Computed values

## Y$_6$CuBi$_2$ (space group P31m)
DFT-LDA results
remark: doubtful: a missing or small moment may come from starting with too little spin, or none
DOS within ~0.4 eV of E$_F$: 1.374 states/eV per atom
largest atomic spin magnetic moment: 0.000 μB

## SnSi3CGe3 (space group Pmm2)
OFR2 results
DOS within ~0.4 eV of E$_F$: 0.142 states/eV per atom

## Y$_6$In$_2$O (space group Fm$\bar{3}$m), neutral Y monovacancy (VY), 36-atom simulation cell
HSEsol results
DOS within ~0.4 eV of E$_F$: 0.754 states/eV per atom

## AlB$_2$PAs$_2$ (space group Imm2), (100) face, 3.5 Å thick film
HSE06 hybrid DFT results
CBM depth below vacuum: 3.8 eV